DFT results

Ga9Tl3O2S13 (P-6)
functional: r²SCAN
root-mean-square displacement of Tl along one axis at 298 K: 0.246 Å
root-mean-square displacement of Ga along one axis at 298 K: 0.103 Å
root-mean-square displacement of O along one axis at 298 K: 0.110 Å
root-mean-square displacement of S along one axis at 298 K: 0.130 Å